formula & theory & remark & thermochemical threshold energy at 0 K [eV] \\
\hline
dissociation of an isolated RuO$_2$F molecule into RuOF and O⁻ upon capture of a free electron & PBE0-D3(BJ)//ωB97X-D3(BJ) & not checked against measurements; a ground state's spin is unsure & 3.24 \\